Simulation summary

Compound & Symmetry & Case & Theory & Remark & Result \\
\hline
LiBiO3 & R-3 & - & rSCAN & - & hole mass (harmonic mean over directions) 3.042 m_e \\
delta-GaSe & P63mc & sheet, 1 layer & GLLB-SC & - & hole mass (harmonic mean over directions) 2.931 m_e \\
Ga2SeTe & P63mc & - & r2SCAN+D3(BJ) & - & hole mass (harmonic mean over directions) 0.279 m_e \\
Bi2S3Sb2Te3 & C2/m & atomically thin sheet, 2 layers & PBE+D3(BJ) & - & hole mass (harmonic mean over directions) 0.478 m_e \\
SSe5Sn2Zr & - & atomically thin sheet & rSCAN & - & hole mass (harmonic mean over directions) 0.341 m_e \\
Ga4Te3SSe2 & P1 & - & GGA-PBE & - & hole mass (harmonic mean over directions) 0.412 m_e; energy of mixing from Ga2S2Se and Ga2Te2Se in the Cc structure 14.70 meV/atom \\
LiCa2Mg2B3N6 & Fmmm & - & GGA-PBEsol & - & hole mass (harmonic mean over directions) 0.786 m_e; shear modulus (Hill average) 41.48 GPa; Young's modulus (Hill average) 109.2 GPa; highest zone-centre vibration of the computed cell 1794 cm⁻¹; Poisson's ratio (Hill average) 0.316; longitudinal speed of sound in a polycrystal 7.592 km/s \\
InO8ScTa2 & Cm & - & GGA-PBE & doubtful & hole mass (harmonic mean over directions) 2.318 m_e \\
TiGeSi2N4O2 & P1 & - & GGA-PBEsol & doubtful & hole mass (harmonic mean over directions) 3.198 m_e \\
Ca4SeTe3 & Pm-3m & - & DFT-LDA & - & hole mass (harmonic mean over directions) 0.291 m_e; shear modulus (Hill average) 30.93 GPa; Young's modulus (Hill average) 76.08 GPa; highest zone-centre vibration of the computed cell 203.0 cm⁻¹; energy of mixing from CaTe and CaSe in the Fm-3m structure 33.82 meV/atom; Poisson's ratio (Hill average) 0.230 \\
HfPtS2Se2 & Pm & - & GGA-PBEsol & - & hole mass (harmonic mean over directions) 0.785 m_e \\
SSe3Zr2 & Cm & atomically thin sheet, 3 layers & DFT-LDA & - & hole mass (harmonic mean over directions) 0.166 m_e \\